{"formula": "cobalt", "sg": "P63/mmc", "case": "step edge parallel to [1-210] (vicinal tilt toward (10-10)) between (10-11) terraces, vicinal surface: (30-32), unreconstructed, step height: one layer, terrace width: 12.5 Å, terrace termination: short d12, edge termination: 2nd lowest PBEsol energy, min. CN: 6 (Co)", "xc": "PBEsol", "decrease in step formation energy per step period upon structural relaxation [meV]": 93, "total coordination deficit per step period relative to the terraces (r_cut = 2.92 Å)": 2.56, "step-edge repeat length [Å]": 2.45, "step height [Å]": 1.87}